Computed values

beta-silicon nitride, Sb$_{\mathrm{Si}}$, 1 in 12 by AM05 -> calculated widest DOS gap near the Fermi level E$_{F}$ 1.842 eV, calculated HOMO-LUMO energy gap ΔE$_{HL}$ 0.000 eV [expt.: undoped Si3N4 (amorphous): band gap 5.0 eV (approximate value)]
InGaSSe [Cm, monoclinic], freestanding sheet, 2 layers by rev-vdW-DF2 -> calculated direct band gap 1.802 eV
AgCu [R-3m] by DFT-PBEsol -> bulk elastic modulus 136 GPa
Mg6LaSc [P4/mmm], neutral Sc-on-Mg antisite (next to 2 La, 10 Mg and 2 Sc), 32-atom cell, from the pure elements by r2SCAN+D3(BJ) -> energy of formation 0.55 eV
Cd$_{3}$SnTe$_{4}$ [Pm-3m, cubic] by DFT-r2SCAN -> calculated energy band gap 0.00 eV
TiCu$_{2}$Al$_{4}$ [R3m, rhombohedral], (11-20)-oriented surface, 5.6 Å film by PET-OMAD-S (machine-learned potential) -> E$_{surf}$ 1.39 J/m²
SrMg$_{5}$In$_{6}$ [Cmmm, orthorhombic], (010)-oriented surface, 14.2 Å film by DFT-r2SCAN -> work function Φ 3.83 eV
Fr$_{2}$CdSe$_{2}$ [Ibam, orthorhombic], Al$_{\mathrm{Cd}}$, 1 in 6 by DFT-HSE06 -> substitution energy 0.46 eV
ScPt5Zn4 [P4/mmm], (110) surface, 4.1 Å film by DFT-PBEsol -> near-Fermi-level density of states (DOS, window half-width ≈ 0.2 eV) 0.439 states/eV per atom
Na$_{6}$OTe$_{2}$ [P-3m1, trigonal], neutral Va$_{\mathrm{Te}}$, 27-atom cell, from the pure elements by DFT-PBEsol -> energy of formation 3.57 eV
zinc-blende magnesium selenide by DFT (LDA) -> calculated widest DOS gap near the Fermi level E$_{F}$ 2.395 eV, calculated HOMO-LUMO energy gap ΔE$_{HL}$ 2.395 eV [expt.: band gap 4.05 eV (zinc blende, 300 K)]
Li2ZnSi [P63/mmc], (0001) surface, 16.3 Å film by r2SCAN+D3(BJ) (remark: doubtful: it includes the strain energy of another functional's geometry) -> E$_{surf}$ 0.60 J/m²
SnGe$_{6}$Se$_{3}$Te$_{4}$ [Cm, monoclinic] by r2SCAN+rVV10 -> cell length a 7.111 Å, unit cell dimension b 4.105 Å, c-axis lattice parameter 25.00 Å
MgFeF4 [C2/c], (001) surface, 5.3 Å film by DFT-PBEsol -> highest spin magnetic moment among all atomic sites 3.565 μ_B
Cu$_{21}$Si$_{2}$Ge [Immm, orthorhombic] by PET-MAD-S 1.6 (machine-learned potential) -> Hill-averaged shear modulus G$_{H}$ 54.24 GPa, VRH-averaged elastic modulus E 143.7 GPa, highest Γ-point phonon frequency of the simulation cell 274.6 cm^-1, alloy formation enthalpy from the Fm-3m parent compounds Cu$_{7}$Si and Cu$_{7}$Ge -0.489 meV/atom, Poisson's ratio ν$_{H}$ in the Hill approximation 0.325, v$_{L}$ (polycrystal) 4.907 km s⁻¹
CaAg$_{2}$GeSi [I4mm, tetragonal], neutral Va$_{\mathrm{Si}}$, 25-atom cell by DFT-HSE06 -> near-Fermi-level density of states (DOS, window half-width ≈ 0.4 eV) 0.288 states/eV per atom